DFT results

According to r²SCAN+rVV10, SiMe3(NHSiMe3) adsorbed on diamond(100)-(2×1), with one H on each dimer atom (coverage 0.99 per nm², intact) has an energy cost of deforming the surface to its adsorbed geometry of 0.00 eV, an adsorbate strain energy (distortion/interaction analysis) of 0.02 eV, an adsorbate-surface interaction energy E_int at the adsorbed geometry of -0.56 eV and an adsorption energy contribution from nonlocal vdW correlation of -0.50 eV.
At the rev-vdW-DF2 level, a bilayer of α-In2Se3-type Ga2S3 (fourfold side down) on α-In2Se3-type Ga2S3 (fourfold side up) in AcBbA AcCbA stacking (sites lettered from the bottom, anions in capitals) (remark: not checked against measurements; sensitive to the choice of valence shells) shows an energy relative to AcBbA BaAcB stacking of 64.41 meV per unit cell and a vertical distance between the nearest atomic planes of adjacent layers of 3.763 angstrom.
According to CCSD(T)//ωB97X-D3(BJ), the gas-phase reaction e + Ta(OH)₃ → OH⁺ + Ta(OH)₂ + 2e (remark: not checked against measurements; a ground state's spin is unsure) has a minimum energy thermochemically required for the reaction at 0 K of 18.20 eV.
At the transition-state theory on PBE0-D3(BJ) with Lindemann falloff level, the gas-phase reaction HiPr-amd → CH3CH(CH3)NC(CH3)NC(CH3)CH3 + H2 (HiPr-amd: N,N'-diisopropylacetamidine) (remark: the same calculation in ωB97M-V missed its lab check on main-group rates) shows a log10 of the first-order rate constant in s⁻¹ at 300 °C under 100 Pa of N₂ of -6.9.
At the LAK on r²SCAN geometries level, a Zn atom (bonded to 4 O at 1.89 to 2.13 Å) in amorphous In-Ga-Zn-O (In:Ga:Zn = 2:1:2) (defect-free, quenched sample 1) (remark: such values missed their lab check; a learned potential made the glass) shows a ⁶⁷Zn NQCC (C_Q) of 28.7 MHz.
At the r²SCAN on r²SCAN+rVV10 geometries level, a C atom (bonded to O and 2 C; one of 2 alike) of intact adsorbed acetylacetone (enol) on amorphous HfO₂ with a surface OH density of 6.7 nm⁻² (coverage 0.84 per nm²) (remark: one small patch, and a learned potential made the glass) shows a Bader effective charge of carbon in the ground state of 0.80 e.
According to r²SCAN+rVV10, an unsupported 8-cation-layer (101) slab cleaved from ferroelectric o-Hf₀.₅Zr₀.₅O₂ (Pca21) (polar axis c, Hf and Zr in alternate planes, with 2 × (F⁻ added on the positive face and O replaced by F on the negative face) per 37 Å² cell) (remark: not checked against measurements; it may have no barrier to the lower form; only metastable) has an interlayer relaxation between cation layers 7 and 8 relative to the bulk (numbered from the positive polar surface) of -12.2 %.
According to r²SCAN+rVV10//rev-vdW-DF2, SiI₃CH₂CHCH₂* -> SiI₂CH₂CHCH₂* + I* on RhSi(011) with the MnP structure, Si-terminated, in the b < a < c setting (remark: the same calculation in rev-vdW-DF2 missed its lab check) has a transition-state energy relative to the adsorbed reactant of 0.96 eV and a TS energy vs. gas-phase reactant of -0.68 eV.